| compound | case | method | remark | result |
|---|---|---|---|---|
| amorphous multicomponent oxide with In, Ga and Zn cations in a mole ratio of 2:3:1 | O atom (bonded to 2 In and 1 Ga; 3.43 Å from the defect) at interstitial H (charge -1; as a hydroxyl; nearest metals Zn at 2.5 Å, Ga at 2.6 Å, In at 2.8 Å, In at 2.9 Å and In at 3.0 Å) | DFT (r2SCAN) | such values missed their lab check; a learned potential made the glass; metals trap two of the electrons, and in HSE06 such forms are almost never as stable as charge +1; includes a lasting rearrangement of the glass | C_Q(¹⁷O) 4.91 MHz; electric field gradient asymmetry parameter 0.65 |
| low-density amorphous structure of InGaZnO₄ at 4.75 grams per cubic centimetre | O atom (bonded to 1 In, 1 Ga and 1 Zn; to 2 Ga and 1 Zn without the defect; 2.97 Å from the defect) at interstitial H (charge -1; as a hydroxyl; nearest metals Ga at 2.4 Å, Zn at 2.6 Å, In at 2.6 Å, Ga at 3.0 Å and Ga at 3.1 Å) | LAK on r2SCAN geometries | such values missed their lab check; a learned potential made the glass; metals trap two of the electrons, and in HSE06 such forms are almost never as stable as charge +1; includes a lasting rearrangement of the glass | C_Q(¹⁷O) 3.92 MHz |
| amorphous multicomponent oxide with In, Ga and Zn cations in a mole ratio of 10:1:1 | O atom (bonded to 4 In; 3.06 Å from the defect) at an O vacancy (charge +2; the missing O was bonded to 3 In and 1 Zn; nearest metals In at 2.5 Å, In at 2.5 Å, In at 2.6 Å, Zn at 2.7 Å and In at 3.3 Å) | DFT (r2SCAN) | such values missed their lab check; a learned potential made the glass | C_Q(¹⁷O) -2.35 MHz; electric field gradient asymmetry parameter 0.25 |
| amorphous multicomponent oxide with In, Ga and Zn cations in a mole ratio of 2:2:1 | O atom (bonded to 1 In and 2 Ga at 1.85 to 2.14 Å), no defects, quench #8 | DFT (r2SCAN) | such values missed their lab check; a learned potential made the glass | C_Q(¹⁷O) 5.21 MHz; electric field gradient asymmetry parameter 0.59 |